Relaxed structures from a DFT study of Sb on As's site at the As core of the 30° Shockley partial in GaAs (F-43m)

They can include metastable forms and reference structures, such as a clean host or a free molecule. Learned potentials proposed many of the starting structures, and made any amorphous part.

The defect in the dipole's cell (As287Ga288Sb), relaxed in r2SCAN:
576
Lattice="21.4436 -19.6645 0.9696 20.3312 19.6645 -0.8532 0 0 16.0337" pbc="T T T"
As 12.494 9.41 -0.361
Ga 28.705 10.195 -0.286
As 17.201 6.143 -0.184
As 24.146 6.115 -0.152
Ga 19.521 6.948 -0.151
Ga 26.451 6.923 -0.205
As 19.491 9.399 -0.164
As 26.412 9.37 -0.209
Ga 14.83 10.217 -0.233
Ga 21.807 10.21 -0.158
As 14.855 12.677 -0.206
Ga 24.115 13.48 -0.15
As 21.912 2.849 -0.072
Ga 17.272 3.696 -0.119
Ga 24.217 3.665 -0.098
As 21.806 12.664 -0.122
Ga 17.187 13.488 -0.132
As 24.133 15.935 -0.076
Ga 22.027 0.398 0.045
As 17.249 15.944 -0.046
Ga 19.579 16.779 -0.019
As 12.991 -0.415 0.142
Ga 15.234 0.441 0.052
Ga 26.862 -2.858 0.237
Ga 13.113 -2.859 0.276
As 29.294 -6.935 0.401
As 31.643 -3.585 0.395
Ga 10.731 -6.464 0.469
Ga 31.623 -6.066 0.495
Sb 10.773 -3.919 0.482
As 8.369 -7.043 0.597
Ga 6.093 -2.889 0.719
Ga 33.999 -2.808 0.861
As 6.137 -0.415 0.859
Ga 3.897 0.447 0.967
As 41.224 -0.423 1.099
Ga 38.934 0.412 1.16
As 4.216 2.89 1.205
As 34.162 -0.367 1.279
Ga 6.575 3.699 1.268
As 6.634 6.154 1.37
Ga 34.49 3.742 1.506
As 34.528 6.184 1.536
Ga 8.981 6.934 1.557
Ga 11.328 10.256 1.617
As 11.429 2.816 1.682
As 32.19 2.992 1.675
As 13.69 6.136 1.721
Ga 29.908 6.989 1.673
As 29.891 9.427 1.694
As 9.568 -0.594 1.773
Ga 13.746 3.681 1.796
As 27.621 6.13 1.791
Ga 16.019 6.95 1.805
As 16.002 9.405 1.785
As 22.96 9.389 1.843
Ga 18.327 10.215 1.838
Ga 25.269 10.2 1.805
As 25.261 12.653 1.836
As 18.436 2.861 1.91
As 25.382 2.853 1.91
Ga 20.748 3.673 1.92
Ga 27.68 3.674 1.85
As 20.681 6.125 1.862
Ga 22.993 6.936 1.853
As 18.34 12.671 1.875
Ga 20.659 13.489 1.893
As 23.22 -0.42 2.048
As 30.043 -0.41 1.955
Ga 25.521 0.401 2.009
As 20.706 15.944 1.977
Ga 23.021 16.777 1.958
As 16.285 -0.412 2.112
Ga 11.764 0.402 2.077
Ga 18.581 0.412 2.07
As 18.73 -16.789 2.208
Ga 21.041 -15.956 2.176
As 21.048 -3.685 2.191
Ga 16.44 -2.866 2.231
Ga 23.359 -2.87 2.192
As 21.106 -13.501 2.251
Ga 16.498 -12.671 2.312
Ga 23.425 -12.682 2.261
As 16.503 -10.221 2.335
As 23.449 -10.226 2.289
Ga 18.811 -9.405 2.29
Ga 25.773 -9.412 2.333
As 18.791 -6.952 2.274
As 25.767 -6.955 2.306
Ga 14.159 -6.157 2.348
Ga 21.103 -6.137 2.257
As 14.154 -3.698 2.319
As 28.053 -3.679 2.284
Ga 30.373 -2.822 2.321
Ga 28.093 -6.134 2.378
Ga 32.17 0.652 2.377
As 30.449 -10.255 2.484
Ga 11.887 -9.473 2.482
As 11.876 -7.037 2.516
As 32.793 -6.933 2.535
Ga 9.493 -2.959 2.504
Ga 7.234 -6.2 2.619
As 7.211 -3.751 2.689
Ga 7.484 0.436 2.748
Ga 35.135 -6.149 2.757
As 35.19 -3.693 2.842
Ga 37.545 -2.89 2.937
As 2.831 -0.422 2.977
Ga 0.547 0.422 3.036
As 37.79 -0.437 3.146
Ga 35.508 0.364 3.243
As 7.79 2.844 3.262
As 35.618 2.853 3.46
Ga 10.169 3.592 3.608
As 10.163 6.076 3.594
Ga 33.384 6.973 3.566
As 12.494 9.408 3.649
Ga 31.084 3.842 3.69
As 31.051 6.257 3.681
Ga 12.492 6.934 3.699
Ga 28.737 10.22 3.718
As 14.928 2.856 3.844
As 28.841 2.858 3.842
As 17.19 6.127 3.826
Ga 26.465 6.947 3.8
As 19.489 9.394 3.844
As 26.432 9.398 3.798
Ga 14.826 10.222 3.777
As 14.846 12.683 3.806
As 21.919 2.855 3.934
Ga 17.255 3.673 3.893
Ga 24.221 3.671 3.909
As 24.16 6.125 3.854
Ga 19.513 6.939 3.858
Ga 21.806 10.21 3.851
As 21.814 12.667 3.885
Ga 17.178 13.489 3.882
Ga 24.127 13.487 3.858
As 24.162 15.947 3.938
Ga 22.065 0.404 4.043
Ga 28.914 0.378 3.98
As 17.231 15.944 3.974
Ga 19.558 16.776 3.995
As 19.771 -0.416 4.064
As 26.628 -0.423 4.057
Ga 15.061 0.412 4.084
As 22.183 -16.781 4.173
Ga 17.578 -15.965 4.231
Ga 24.51 -15.949 4.186
As 17.598 -3.69 4.228
As 24.533 -3.691 4.22
Ga 19.894 -2.867 4.19
As 12.734 -0.431 4.197
As 17.64 -13.505 4.299
As 24.583 -13.494 4.269
Ga 19.949 -12.683 4.264
Ga 26.914 -12.679 4.334
As 19.965 -10.226 4.292
Ga 22.281 -9.41 4.29
As 15.33 -6.963 4.339
As 22.266 -6.955 4.271
Ga 17.635 -6.143 4.281
Ga 24.587 -6.144 4.295
Ga 12.942 -2.878 4.296
Ga 26.851 -2.866 4.253
As 26.949 -10.219 4.352
Ga 15.352 -9.413 4.352
As 29.298 -6.932 4.408
As 31.659 -3.583 4.399
As 13.059 -10.26 4.45
Ga 29.284 -9.404 4.46
Ga 10.667 -6.142 4.487
Ga 31.629 -6.066 4.5
As 10.636 -3.655 4.532
As 8.382 -6.994 4.607
Ga 6.142 -2.897 4.736
As 6.412 -0.434 4.818
Ga 34.039 -2.847 4.853
Ga 4.087 0.42 4.94
Ga 32.256 0.647 4.861
As 41.152 -0.424 5.129
Ga 38.864 0.414 5.202
As 4.246 2.877 5.204
As 34.38 -0.434 5.274
Ga 6.592 3.685 5.264
As 6.645 6.145 5.367
Ga 34.513 3.745 5.487
As 34.539 6.184 5.548
As 32.229 2.971 5.638
Ga 8.986 6.933 5.559
Ga 11.327 10.258 5.625
As 11.384 2.787 5.713
As 13.676 6.114 5.734
Ga 29.904 7.003 5.71
As 29.89 9.441 5.714
Ga 13.722 3.651 5.814
Ga 27.672 3.682 5.828
As 27.618 6.138 5.798
Ga 16.009 6.936 5.813
As 15.997 9.395 5.79
Ga 18.324 10.207 5.845
Ga 25.27 10.198 5.814
As 30.244 -0.352 5.948
As 18.439 2.858 5.915
As 25.376 2.856 5.919
Ga 20.751 3.671 5.927
As 20.682 6.124 5.868
Ga 22.995 6.935 5.858
As 22.96 9.387 5.85
As 25.256 12.648 5.85
As 18.34 12.663 5.879
Ga 20.659 13.486 5.897
Ga 18.596 0.409 6.04
Ga 25.485 0.402 6.048
As 20.707 15.943 5.977
Ga 23.019 16.782 5.957
As 16.304 -0.42 6.059
As 23.195 -0.422 6.075
As 18.716 -16.787 6.221
Ga 21.031 -15.955 6.188
As 21.049 -3.687 6.209
Ga 16.415 -2.872 6.21
Ga 23.358 -2.872 6.206
As 21.101 -13.499 6.261
Ga 16.505 -12.668 6.319
Ga 23.42 -12.675 6.272
As 16.506 -10.218 6.348
As 23.45 -10.219 6.298
Ga 18.814 -9.405 6.303
Ga 25.776 -9.404 6.344
As 18.79 -6.953 6.289
As 25.776 -6.946 6.314
Ga 14.162 -6.162 6.344
Ga 21.102 -6.139 6.27
As 14.121 -3.708 6.281
As 28.077 -3.659 6.289
Ga 30.402 -2.785 6.319
Ga 11.623 0.386 6.271
Ga 11.878 -9.448 6.441
As 11.866 -7.005 6.435
Ga 28.105 -6.12 6.384
As 30.45 -10.256 6.49
As 32.789 -6.932 6.546
Ga 7.226 -6.21 6.636
Ga 9.522 -3.007 6.642
As 7.221 -3.77 6.718
Ga 35.129 -6.147 6.777
As 35.173 -3.689 6.878
As 2.868 -0.415 6.915
Ga 7.347 0.437 6.948
Ga 37.523 -2.879 6.957
Ga 0.578 0.422 6.992
As 37.707 -0.421 7.202
As 9.513 -0.612 7.258
Ga 35.412 0.439 7.334
As 7.756 2.856 7.289
As 35.603 2.894 7.481
Ga 10.146 3.606 7.63
As 10.153 6.085 7.605
Ga 33.373 6.99 7.567
Ga 31.087 3.726 7.675
As 31.071 6.179 7.677
Ga 12.488 6.935 7.708
As 12.493 9.408 7.656
Ga 28.723 10.224 7.731
As 28.814 2.884 7.839
As 17.196 6.133 7.833
Ga 26.458 6.936 7.811
As 26.427 9.388 7.808
Ga 14.828 10.215 7.783
As 14.853 12.675 7.811
Ga 29.001 0.44 7.912
As 14.948 2.853 7.851
As 21.914 2.852 7.944
Ga 17.262 3.682 7.898
Ga 24.219 3.67 7.919
As 24.152 6.122 7.864
Ga 19.517 6.942 7.865
As 19.489 9.394 7.853
Ga 21.805 10.207 7.859
As 21.803 12.662 7.895
Ga 17.184 13.487 7.885
Ga 24.112 13.478 7.867
As 24.13 15.933 7.942
As 26.702 -0.41 8.033
As 17.244 15.942 7.97
Ga 19.571 16.778 7.997
As 19.726 -0.415 8.081
Ga 15.215 0.414 8.068
Ga 22.027 0.4 8.061
As 22.191 -16.782 8.173
Ga 17.58 -15.96 8.247
Ga 24.519 -15.953 8.184
As 17.564 -3.685 8.227
As 24.548 -3.684 8.226
Ga 19.87 -2.866 8.194
As 12.969 -0.456 8.157
As 17.641 -13.503 8.31
As 24.586 -13.498 8.269
Ga 19.95 -12.682 8.275
Ga 26.92 -12.691 8.335
As 19.971 -10.226 8.301
Ga 22.286 -9.408 8.3
As 22.274 -6.954 8.279
Ga 17.62 -6.139 8.289
Ga 24.594 -6.138 8.302
Ga 12.989 -2.918 8.302
Ga 26.866 -2.857 8.254
As 13.03 -10.223 8.446
As 26.95 -10.228 8.358
Ga 15.338 -9.411 8.36
As 15.313 -6.959 8.351
As 29.294 -6.935 8.418
As 31.643 -3.586 8.411
Ga 29.283 -9.409 8.467
Ga 10.731 -6.309 8.487
Ga 31.623 -6.067 8.512
As 10.76 -3.9 8.495
As 8.391 -7.006 8.614
Ga 6.094 -2.901 8.739
Ga 33.998 -2.809 8.878
As 6.137 -0.426 8.877
Ga 3.899 0.445 8.984
As 41.222 -0.423 9.116
Ga 38.933 0.412 9.177
As 4.218 2.887 9.222
As 34.162 -0.368 9.296
Ga 6.58 3.69 9.285
As 6.635 6.147 9.386
Ga 34.491 3.739 9.52
As 34.531 6.18 9.548
Ga 8.981 6.933 9.573
Ga 11.327 10.255 9.634
As 11.426 2.811 9.699
As 32.191 2.991 9.691
As 13.689 6.132 9.737
Ga 29.91 6.994 9.688
As 29.892 9.434 9.711
As 9.58 -0.619 9.781
Ga 13.743 3.676 9.813
As 27.623 6.134 9.807
Ga 16.018 6.946 9.822
As 16 9.402 9.801
Ga 25.271 10.202 9.821
As 18.434 2.858 9.926
As 25.383 2.856 9.926
Ga 20.747 3.672 9.936
Ga 27.681 3.678 9.866
As 20.68 6.124 9.878
Ga 22.993 6.936 9.869
As 22.962 9.389 9.859
Ga 18.325 10.213 9.854
As 18.337 12.669 9.891
As 25.261 12.654 9.852
Ga 20.656 13.487 9.909
As 30.043 -0.41 9.971
Ga 25.522 0.403 10.025
As 20.698 15.943 9.991
Ga 23.01 16.776 9.969
As 16.279 -0.414 10.129
As 23.221 -0.419 10.064
Ga 11.765 0.397 10.091
Ga 18.578 0.409 10.085
As 18.73 -16.789 10.226
Ga 21.04 -15.957 10.193
As 21.052 -3.685 10.203
Ga 16.413 -2.867 10.232
Ga 23.362 -2.869 10.207
As 21.106 -13.502 10.268
Ga 16.5 -12.671 10.327
Ga 23.425 -12.682 10.279
As 16.505 -10.221 10.349
As 23.449 -10.226 10.307
Ga 18.813 -9.406 10.306
Ga 25.773 -9.411 10.35
As 18.791 -6.953 10.289
As 25.768 -6.955 10.323
Ga 21.103 -6.138 10.273
As 14.119 -3.703 10.322
As 28.054 -3.679 10.302
Ga 30.374 -2.822 10.338
Ga 14.157 -6.158 10.368
Ga 28.093 -6.134 10.395
Ga 9.555 -3.01 10.41
Ga 32.17 0.651 10.393
As 30.448 -10.256 10.501
Ga 11.878 -9.445 10.482
As 11.863 -7.001 10.513
As 32.792 -6.934 10.552
Ga 7.232 -6.198 10.632
As 7.246 -3.753 10.688
Ga 35.134 -6.15 10.774
Ga 7.49 0.416 10.764
As 35.188 -3.693 10.86
Ga 37.542 -2.89 10.954
As 2.829 -0.423 10.992
Ga 0.545 0.422 11.053
As 37.789 -0.437 11.163
Ga 35.507 0.364 11.26
As 7.795 2.83 11.278
As 35.617 2.852 11.477
Ga 10.17 3.59 11.625
As 10.163 6.075 11.61
Ga 33.383 6.973 11.571
Ga 31.084 3.842 11.705
As 31.051 6.256 11.695
Ga 12.492 6.934 11.715
As 12.494 9.408 11.666
Ga 28.738 10.221 11.737
As 17.191 6.127 11.842
Ga 26.465 6.947 11.817
As 26.432 9.399 11.815
Ga 14.826 10.222 11.793
As 14.846 12.683 11.823
As 14.929 2.857 11.861
As 21.919 2.855 11.949
As 28.841 2.858 11.858
Ga 17.255 3.674 11.911
Ga 24.221 3.671 11.925
As 24.16 6.125 11.87
Ga 19.513 6.939 11.875
As 19.489 9.394 11.86
Ga 21.806 10.21 11.867
As 21.813 12.666 11.901
Ga 17.177 13.489 11.898
Ga 24.126 13.487 11.874
As 24.159 15.946 11.94
Ga 28.914 0.378 11.996
As 17.23 15.944 11.991
Ga 19.557 16.776 12.012
As 19.771 -0.416 12.079
As 26.628 -0.423 12.073
Ga 15.062 0.413 12.104
Ga 22.064 0.404 12.058
As 22.182 -16.781 12.19
Ga 17.577 -15.965 12.248
Ga 24.511 -15.95 12.201
As 17.596 -3.69 12.223
As 24.533 -3.691 12.236
Ga 19.892 -2.867 12.196
As 12.736 -0.43 12.214
As 17.64 -13.505 12.315
As 24.583 -13.495 12.286
Ga 19.949 -12.683 12.281
Ga 26.914 -12.68 12.348
As 19.965 -10.226 12.309
Ga 22.281 -9.409 12.306
As 22.266 -6.955 12.287
Ga 17.634 -6.142 12.295
Ga 24.587 -6.144 12.312
Ga 12.944 -2.877 12.314
Ga 26.851 -2.866 12.27
As 13.059 -10.261 12.441
As 26.949 -10.22 12.368
Ga 15.352 -9.415 12.365
As 15.329 -6.965 12.356
As 29.298 -6.932 12.426
As 31.659 -3.584 12.417
Ga 29.284 -9.405 12.477
Ga 10.668 -6.144 12.505
Ga 31.629 -6.066 12.517
As 10.636 -3.658 12.49
As 8.383 -6.994 12.62
Ga 6.139 -2.899 12.729
As 6.411 -0.435 12.835
Ga 34.039 -2.846 12.871
Ga 32.256 0.647 12.877
Ga 4.086 0.42 12.954
As 41.151 -0.424 13.146
Ga 38.863 0.415 13.219
As 4.246 2.877 13.219
As 34.38 -0.433 13.291
Ga 6.592 3.685 13.275
As 6.645 6.145 13.381
Ga 34.512 3.747 13.501
As 34.536 6.187 13.56
Ga 8.986 6.934 13.574
Ga 11.328 10.258 13.642
As 11.387 2.793 13.73
As 32.228 2.972 13.654
Ga 29.903 6.997 13.725
As 29.89 9.433 13.73
Ga 13.727 3.657 13.831
Ga 27.671 3.679 13.844
As 13.678 6.119 13.75
As 27.616 6.134 13.815
Ga 16.011 6.94 13.83
As 15.998 9.398 13.807
Ga 25.268 10.197 13.83
As 18.442 2.861 13.932
As 25.375 2.853 13.936
Ga 20.753 3.673 13.943
As 20.683 6.125 13.884
Ga 22.995 6.935 13.874
As 22.959 9.387 13.866
Ga 18.325 10.21 13.861
As 25.257 12.648 13.866
As 18.342 12.665 13.895
Ga 20.661 13.487 13.913
As 30.243 -0.352 13.965
As 20.712 15.944 13.991
Ga 23.025 16.783 13.968
As 16.309 -0.417 14.076
As 23.194 -0.423 14.091
Ga 18.599 0.412 14.056
Ga 25.484 0.4 14.064
As 18.715 -16.787 14.238
Ga 21.03 -15.954 14.205
As 21.044 -3.686 14.22
Ga 16.439 -2.871 14.212
Ga 23.355 -2.872 14.221
As 21.101 -13.499 14.278
Ga 16.504 -12.668 14.335
Ga 23.42 -12.674 14.288
As 23.45 -10.219 14.314
Ga 18.812 -9.404 14.319
As 18.789 -6.952 14.304
As 25.775 -6.946 14.331
Ga 21.101 -6.138 14.286
As 14.155 -3.708 14.28
As 28.076 -3.659 14.306
Ga 30.402 -2.785 14.336
Ga 11.628 0.392 14.287
As 16.504 -10.218 14.364
Ga 11.887 -9.478 14.441
Ga 25.776 -9.404 14.36
As 11.877 -7.045 14.432
Ga 14.164 -6.165 14.365
Ga 28.105 -6.12 14.401
As 30.45 -10.256 14.507
As 32.789 -6.932 14.563
Ga 7.23 -6.211 14.649
Ga 9.463 -2.956 14.55
As 7.192 -3.767 14.717
Ga 35.129 -6.147 14.794
As 35.174 -3.689 14.896
As 2.868 -0.414 14.931
Ga 37.524 -2.878 14.975
Ga 0.579 0.423 15.008
Ga 7.341 0.457 14.964
As 37.706 -0.419 15.219
As 9.505 -0.587 15.264
As 7.752 2.871 15.306
Ga 35.411 0.442 15.351
As 35.601 2.899 15.498
Ga 10.147 3.61 15.647
As 10.154 6.088 15.622
Ga 33.374 6.986 15.584
Ga 31.086 3.724 15.692
As 31.07 6.177 15.694
Ga 12.489 6.938 15.725
Ga 29 0.439 15.929
As 14.961 2.874 15.867
As 28.813 2.883 15.856
As 26.7 -0.411 16.05
As 19.726 -0.415 16.098
As 22.191 -16.782 16.189
Ga 24.519 -15.951 16.199
As 17.568 -3.683 16.244
As 24.543 -3.684 16.243
Ga 19.872 -2.867 16.211
Ga 17.578 -15.959 16.264
As 17.638 -13.501 16.327
As 24.586 -13.497 16.285
Ga 19.948 -12.681 16.292
Ga 26.92 -12.69 16.35
As 19.969 -10.225 16.318
Ga 22.284 -9.407 16.316
As 22.272 -6.952 16.296
Ga 17.623 -6.137 16.306
Ga 24.592 -6.138 16.319
As 26.95 -10.227 16.374
Ga 15.337 -9.415 16.377
As 15.316 -6.962 16.369
As 13.03 -10.23 16.463
Ga 29.283 -9.408 16.484
